DFT results

* hexagonal TiWS2Te2 [P-6m2], uniaxially strained by +2% along [11-20], zero transverse strain: rVV10 (remark: doubtful: the cells may be in different spin or electronic states, so their differences needn't come from the stated change) net moment 0.03 μB/atom
* trigonal SnV3CGe3 [P3m1], lattice parameters set to SnSi3CGe3 values: HSE net moment 0.38 μB/atom
* MnZnO2 [P-4m2]: LDA (VWN) net moment 1.24 μB/atom
* tetragonal Mn2FeAl [P4/mmm]: WC net moment 1.32 μB/atom
* cubic YbCo2 [Fd-3m], biaxially strained by +3% in the (001) plane, cell otherwise fixed: GGA-PBEsol net moment 0.92 μB/atom
* triclinic TiAgF6 [P-1], biaxially strained by +1.5% in the (001) plane, cell otherwise fixed: BLYP net moment 0.12 μB/atom
* CoCuCrS4 [P222]: DFT-LDA net moment 0.18 μB/atom
* tetragonal MgCeSn [I4/mmm]: WC net moment 0.28 μB/atom
* trigonal Re3Se4Te2 [P-3m1]: GGA-PBEsol net moment 0.32 μB/atom
* MnGeO3 [Pmma]: DFT-LDA (remark: not the ground state) net moment 0.96 μB/atom
* MoW5Co2 [P-4m2]: r²SCAN net moment 0.57 μB/atom
* Rh2Co3Ni [C2/m]: r2SCAN+rVV10 net moment 1.38 μB/atom